First-principles data

Compound & Symmetry & Theory & Result \\
\hline
Cu2TcBr6 & R-3 & r²SCAN+SOC & orbital moments (spins along [1 0.55 −0.60], Cu) 0.004 μB; orbital moments (spins along [1 0.55 −0.60], Tc) 0.034 μB; orbital moments (spins along [1 0.55 −0.60], Br) 0.003 μB; orbital moments (spins along [0.06 1 0.02], Cu) 0.002 μB; orbital moments (spins along [0.06 1 0.02], Tc) 0.048 μB; orbital moments (spins along [0.06 1 0.02], Br) 0.002 μB \\
LaMnNi$_4$ & Cmmm, no. 65 & r²SCAN+SOC & orbital moments (spins along a, La) -0.008 μB; orbital moments (spins along a, Mn) 0.018 μB; orbital moments (spins along c, La) -0.008 μB; orbital moments (spins along c, Mn) 0.012 μB \\
Ag$_3$Mn(IO$_3$)$_6$ & P-1, no. 2 & r²SCAN+SOC & orbital moments (spins along [−0.30 1 0.02], Mn) -0.023 μB; orbital moments (spins along [−0.50 −0.41 1], Mn) -0.006 μB \\
MnZn$_2$ & I4/mmm, no. 139 & r²SCAN+SOC & orbital moments (spins along c, Mn) 0.006 μB; orbital moments (spins along a, Mn) 0.009 μB \\
olivine FePO$_4$ & - & r²SCAN+SOC & orbital moments (spins along a, Fe) 0.015 μB; orbital moments (spins along c, Fe) 0.016 μB \\
Pd$_4$PtAu & P4/mmm, no. 123 & r²SCAN+SOC & orbital moments (spins along c, Pt) 0.124 μB; orbital moments (spins along [110], Pt) 0.188 μB; orbital moments (spins along [110], Au) 0.006 μB \\
VNi6Ir & Amm2 & r²SCAN+SOC & orbital moments (spins along c, Ir) 0.076 μB; orbital moments (spins along b, V) -0.015 μB; orbital moments (spins along b, Ir) 0.056 μB \\
CrMn$_2$SnN & P4/mmm, no. 123 & r²SCAN+SOC & orbital moments (spins along c, Cr) 0.003 μB; orbital moments (spins along c, Mn) 0.006 μB; orbital moments (spins along a, Cr) -0.015 μB; orbital moments (spins along a, Mn) 0.017 μB \\
RbFeMo2O8 & P-3 & r²SCAN+SOC & orbital moments (spins along [−0.09 −0.11 1], Fe) 0.011 μB; orbital moments (spins along [1 −0.07 0.01], Fe) 0.011 μB \\
V$_5$FeRu$_4$ & P4/mmm, no. 123 & r²SCAN+SOC & orbital moments (spins along c, Fe) 0.037 μB; orbital moments (spins along a, Fe) 0.038 μB \\
MoMnGaC & P6$_3$mc, no. 186 & r²SCAN+SOC & orbital moments (spins along c, Mn) 0.016 μB; orbital moments (spins along a, Mn) 0.027 μB \\
FeVSe$_2$ & P-4m2, no. 115 & r²SCAN+SOC & orbital moments (spins along c, Fe) 0.060 μB; orbital moments (spins along c, Se) 0.002 μB; orbital moments (spins along a, Fe) 0.065 μB; orbital moments (spins along a, Se) 0.002 μB \\
Sc2FeAu & P4/mmm & r²SCAN+SOC & orbital moments (spins along c, Sc) 0.009 μB; orbital moments (spins along c, Fe) 0.058 μB; orbital moments (spins along a, Sc) -0.012 μB; orbital moments (spins along a, Fe) 0.061 μB \\
MnAu4Zn2 & I4/mmm & r²SCAN+SOC & orbital moments (spins along c, Mn) 0.001 μB; orbital moments (spins along a, Mn) -0.018 μB \\
FeNi$_3$Pt$_{12}$ & P4/mmm, no. 123 & r²SCAN+SOC & orbital moments (spins along c, Fe) 0.095 μB; orbital moments (spins along a, Fe) 0.076 μB \\
FePt5 & Amm2 & r²SCAN+SOC & orbital moments (spins along c, Fe) 0.065 μB; orbital moments (spins along a, Fe) 0.064 μB \\
CsFeP$_2$O$_7$ & P2$_1$/c, no. 14 & r²SCAN+SOC & orbital moments (spins along [−0.79 0 1], Fe) 0.013 μB; orbital moments (spins along b, Fe) 0.013 μB \\
ScHfFe$_2$ & P4/mmm, no. 123 & r²SCAN+SOC & orbital moments (spins along b, Fe) 0.059 μB \\
Sr$_2$Cr$_2$OSe$_2$F$_2$ & I4/mmm, no. 139 & r²SCAN+SOC & orbital moments (spins along c, Cr) -0.014 μB; orbital moments (spins along a, Cr) -0.006 μB \\
LaCr(AsO4)2 & P-3m1 & r²SCAN+SOC & orbital moments (spins along [−0.01 −0.02 1], Cr) -0.027 μB \\
Y2Fe6Ge3 & P-62m & r²SCAN+SOC & orbital moments (spins along c, Y) -0.003 μB; orbital moments (spins along b, Y) 0.002 μB \\
CaFeAgP & P4/nmm, no. 129 & r²SCAN+SOC & orbital moments (spins along [1 −1 0], Fe) 0.060 μB; orbital moments (spins along c, Fe) 0.049 μB \\
Zr$_6$Co$_5$Ir & Cmmm, no. 65 & r²SCAN+SOC & orbital moments (spins along b, Ir) 0.033 μB; orbital moments (spins along a, Ir) 0.033 μB \\
MgNiRh$_4$Al$_2$ & P4/mmm, no. 123 & r²SCAN+SOC & orbital moments (spins along c, Rh) 0.018 μB; orbital moments (spins along a, Rh) 0.015 μB \\
Cr$_3$Pt & Pm-3n, no. 223 & r²SCAN+SOC & orbital moments (spins along [1 −1 −1], Cr) 0.004 μB; orbital moments (spins along [110], Cr) 0.003 μB \\
MnAuTe$_4$ & P2/m, no. 10 & r²SCAN+SOC & orbital moments (spins along [1 0 0.81], Mn) 0.056 μB; orbital moments (spins along [1 0 0.81], Au) 0.009 μB \\
FeNiIrZn & I-4m2, no. 119 & r²SCAN+SOC & orbital moments (spins along c, Fe) 0.087 μB; orbital moments (spins along c, Ni) 0.010 μB; orbital moments (spins along c, Ir) 0.071 μB; orbital moments (spins along a, Fe) 0.081 μB; orbital moments (spins along a, Ni) 0.021 μB; orbital moments (spins along a, Ir) 0.075 μB \\
CoNi$_2$Pt$_3$ & Cmmm, no. 65 & r²SCAN+SOC & orbital moments (spins along c, Co) 0.109 μB; orbital moments (spins along a, Co) 0.062 μB \\
Sc2Fe3Si & P63/mmc & r²SCAN+SOC & orbital moments (spins along c, Fe) 0.048 μB; orbital moments (spins along a, Fe) 0.042 μB \\
YVFe10Co & Imm2 & r²SCAN+SOC & orbital moments (spins along a, Y) -0.006 μB; orbital moments (spins along c, Y) -0.007 μB \\
Ni$_3$Pt & I4/mmm, no. 139 & r²SCAN+SOC & orbital moments (spins along c, Pt) 0.114 μB \\
VSiTe & P4/nmm, no. 129 & r²SCAN+SOC & orbital moments (spins along c, V) 0.018 μB; orbital moments (spins along [110], V) -0.011 μB \\